1. L12 Pt3Zr, under biaxial strain of +1.5% in the (001) plane, other dimensions fixed: EAM (force field) (remark: without LO-TO splitting) highest zone-center phonon frequency 168 cm⁻¹
2. Ca4SrO5 in C2/m, monoclinic, under biaxial strain of +1.6% in the (001) plane, other dimensions fixed: HSE computed smallest direct gap 5.490 eV